bare Cu(111) slab, reaction 2 CH3SO3* → C2H6SO3* + SO3* at a full inhibitor layer of methanesulfonic acid (bound by MeSO3H → CH3SO3* + ½ H2; 5.4 per nm²), surface cell area 1.48 nm²; transition-state theory on r2SCAN+rVV10 (remark: this method missed its lab check on layers' densities and losses; with estimated vibrations); log10 of the prefactor of the forward reaction in s⁻¹ (250 °C) 13.4; log10 of the rate constant of the forward reaction in s⁻¹ (250 °C) -6.2